Computed values

Compound  Space group  System  Functional  Result
K2TlInCl8  I-4  at 2 GPa  PBEsol  frequency of the lowest Γ-point optical mode (negative values denote imaginary frequencies) 35.88 cm-1; mean clamped-ion dielectric constant 3.231; isotropically averaged refractive index n(λ → ∞) 1.797; refractive index difference n_e − n_o -0.011
hexagonal BaPtZn  P-6m2, hexagonal  -  PBEsol  frequency of the lowest Γ-point optical mode (negative values denote imaginary frequencies) 70.27 cm-1; phonon-induced electrical resistivity parallel to the basal plane at room temperature 15.91 μΩ cm; c-axis electron-phonon resistivity at room temperature 32.14 μΩ cm; EPC constant λ 0.231; electron mean free path λ (300 K) 13.26 nm
tetragonal Be4CdTe5  I-4m2, tetragonal  uniaxial [001] strain of -0.8%  PBEsol  frequency of the lowest Γ-point optical mode (negative values denote imaginary frequencies) 39.59 cm-1
tetragonal RuRh4Al5  P4/mmm, tetragonal  -  SevenNet-0 (machine-learned potential)  frequency of the lowest Γ-point optical mode (negative values denote imaginary frequencies) 60.07 cm-1
rhombohedral GaAlB3N5  R3m, rhombohedral  external pressure of 10 GPa  PBEsol  frequency of the lowest Γ-point optical mode (negative values denote imaginary frequencies) 118.5 cm-1
cubic CoPd3  Pm-3m, cubic  -  HSEsol  frequency of the lowest Γ-point optical mode (negative values denote imaginary frequencies) 132.1 cm-1
monoclinic AsS2  C2/m, monoclinic  -  r2SCAN+D3(BJ)  frequency of the lowest Γ-point optical mode (negative values denote imaginary frequencies) -107.9 cm-1
rhombohedral ordered ZnSe0.75Te0.25  R3m, rhombohedral  -  Stillinger-Weber (force field)  frequency of the lowest Γ-point optical mode (negative values denote imaginary frequencies) 48.73 cm-1